When a substitutional Co impurity at the Si site (next to 1 Si and 3 Sn) in trigonal SiSn (P3m1) (1 in 12) is calculated with PET-OMat-S (machine-learned potential), the substitution energy is 1.10 eV.